Tersoff (force field) gives ZnO (#216) (biaxial ε_∥ = +2%, (111) plane) a strain energy E_s of 6.501 meV per atom and a half-trace of the in-plane stress tensor (compression negative) of 4.420 GPa.
PET-MAD-S 1.6 (machine-learned potential) predicts that SrAl4 (I4/mmm) (+3% uniaxial strain along [001]) has a lowest optical phonon frequency at Γ (imaginary shown as negative) of 103.0 1/cm.
WC predicts that SnSi2O6 (#5) (at p = 9 GPa) (remark: doubtful: it relaxed to a cell whose proportions differ from the given one's by over 8%) has a conduction-band effective mass of 0.44 m0.
PBE+D3(BJ) predicts that CuSO3 (#11) has a mean atomic volume of 12.1 A^3/atom.
SevenNet-0 (machine-learned potential) predicts that AgNaNiF4 (#107) has a mean atomic volume of 13.9 A^3/atom.
PET-OMat-S (machine-learned potential) predicts that IrO2 (#136) (-2% uniaxial deformation along [110]) has a lowest optical phonon frequency at Γ (imaginary shown as negative) of 168.3 1/cm.
PBEsol predicts that ordered Ta0.2Nb0.8N (#12) (at p = 5 GPa) has a theoretical band gap of 0.00 eV.
rSCAN gives WTiSi2 (Pmc21) (-1% uniaxial strain along [001]) a DOS within ~0.2 eV of E_F of 0.648 states/eV per atom.